compound	symmetry	case	functional	computed max. energy gap near E$_F$ [eV]	computed energy separation between the highest filled and lowest empty states [eV]
Hg2Zn2Se3Te	R3m	S substituting for Te, 1 in 4	HSE06	0.273	0.273